Calculated properties

With DFT-LDA, we obtain for Pb2NbTiO6 (space group P4/mmm, no. 123) (+1.2% (110) biaxial strain) an energy relative to the unstrained cell of 2.820 meV/atom and a mean in-plane stress, positive in tension of 3.349 GPa. With GGA-PBEsol, we obtain for CaRuO2Se (space group P4/mmm, no. 123) (at 15 GPa) a density of states within about 0.2 eV of the Fermi level of 0.497 states/eV per atom and a spin polarisation near the Fermi level of 9.46 %.